Computed values

- Ga2Ir4MgSc [P4/mmm, tetragonal]: HSE03 elastic stiffness coefficient c33 342.6 GPa, elastic stiffness coefficient c44 121.8 GPa, Poisson's ratio (Hill) 0.274
- Hf4N4Ti [I4/m, tetragonal]: PBEsol elastic stiffness coefficient c33 469.9 GPa, elastic stiffness coefficient c44 116.3 GPa, Poisson's ratio (Hill) 0.263, aggregate compressional wave velocity V_P 5.820 km s⁻¹, S-wave velocity of the polycrystalline material 3.301 km s⁻¹, θ_D from elastic constants 475.1 K